Ir4MnTi5 (No. 123); r2SCAN; L* value: 79; CIE a*: -2; CIELAB b*: 1; CIELAB chroma C*: 2